DFT results

crystal & symmetry & case & method & remark & result \\
\hline
amorphous phase of InGaZnO$_{4}$ (3 K/ps quench) & - & O atom (bonded to 1 Ga and 3 Zn; 3.09 Å from the defect) at an O vacancy holding one H (charge +1; as H on metal; the missing O was bonded to 2 In, 1 Ga and 1 Zn; nearest metals Ga at 1.6 Å, Zn at 2.0 Å, In at 2.2 Å, In at 2.6 Å and Zn at 3.3 Å) & LAK on r²SCAN geometries & such values missed their lab check; a learned potential made the glass & oxygen-17 quadrupolar coupling C_Q 2.52 MHz \\
As-for-S substitution in a freestanding 1T-phase SnS$_{2}$ monolayer & - & - & HSE06 hybrid DFT & such sites, shapes and spins missed their lab check & total magnetic moment (spin only) in charge state 0 1 μB; d(As–Sn) to the nearest neighbour at q = 0 2.65 Å; net Bader charge of As in the 0 charge state -0.38 e; total magnetic moment (spin only) in charge state -1 0.0 μB; d(As–Sn) to the nearest neighbour at q = -1 2.64 Å; net Bader charge of As in the -1 charge state -0.48 e \\
a 6-atom Co cluster on monolayer WS2 & - & unreacted with the surface & rev-vdW-DF2 & the same calculation in r2SCAN+rVV10 missed its lab check; rests on an intact structure that is metastable against reacting with the surface & energy of the heaped or upright form less the flat-lying form -1.90 eV \\
Mo(110) with half a monolayer of O adsorbed at three-fold hollows in a (2×1) pattern & - & surface O atom (bonded to 3 Mo, and to Si of the adsorbate; 0.3 Å above the adsorbate-free surface's top heavy atom) beside reacted SiF4 (split into F3Si (on O) and F (on Mo)), coverage 0.89 per nm² & r²SCAN ΔSCF on r²SCAN+rVV10 geometries & its lab check passed, but had no case like this; other products may be lower & O 1s binding energy (referenced to the Fermi level, calibrated to one measured line) 532.04 eV \\
bare monoclinic ZrO2(-111) & - & etch step SF6(g) → F (on 1 Zr) + F (on 2 Zr) + SF4 (on 1 Zr), where the SF4 is held only through its F, with no bond from its S to the surface (SF6 breaking its S-F bond), 1.33 nm² cell & r²SCAN+rVV10 & its electronic state is in doubt & fluorine-sulfur distance in the transition-state geometry, for the bond that breaks 2.15 Å; lower bound on the imaginary frequency of the first-order saddle point 119 cm⁻¹ \\
an interstitial O2 molecule in amorphous Ga-Zn oxide (Ga:Zn = 5:1) & - & at a site beside a void where it rests at charge 0 as a triplet O2 molecule, with O bonded to Zn at 2.46 Å, and O bonded to no metal, Fermi level at the conduction band minimum, against O2 gas & r2SCAN meta-GGA & a learned potential made the glass; not checked against measurements, and a related check on crystals missed; without dispersion; one site in one model & defect formation energy E^f[X^q] for q = 0 1.30 eV; defect formation energy E^f[X^q] for q = -1 0.39 eV; defect formation energy E^f[X^q] for q = -2 -0.36 eV \\
AlN(000$\bar{1}$) surface with hydrogen adatoms & - & reaction In(CH3)3(g) + H* → In(CH3)2* + CH4(g) (exchange with a surface group; the molecule's C atom bonds to the surface group's H atom, and the rest of the molecule stays on the surface) at a surface N atom, H on three top atoms in four, 1.00 nm² cell & r²SCAN+rVV10 & - & net charge of the reacting N atom from Bader analysis of the transition state -2.31 e; net charge of the reacting H atom from Bader analysis of the transition state 0.34 e; net charge of the reacting In atom from Bader analysis of the transition state 1.36 e; net charge of the reacting C atom from Bader analysis of the transition state -0.38 e \\
LaNb$_{2}$O$_{7}$Rb$_{2}$ & Cmcm & r2SCAN structure, axes c < b < a & PBEsol + Boltzmann transport with a constant relaxation time & the same calculation in r2SCAN missed its lab check on Hall coefficients for a constant mean free path; the mean Hall coefficient's sign depends on the scattering that is assumed; may not be converged; so anisotropic that a polycrystal's value can lie far from the mean; numerically unsure, as it hardly conducts in one direction & ordinary low-field Hall coefficient R$_{H}$ for B ∥ a at 295 K (negative for electrons) -11.3 ×10⁻¹⁰ m³/C; normal Hall coefficient at 295 K (low field along b, negative for n-type conduction) 17.9 ×10⁻¹⁰ m³/C; ordinary Hall coefficient R$_{0}$ in the low-field limit (T = 295 K, H ∥ c, negative for electrons) 12.5 ×10⁻¹⁰ m³/C; 295 K ordinary Hall coeff. (low field, avg. over directions, − for electrons, + for holes) 6.38 ×10⁻¹⁰ m³/C \\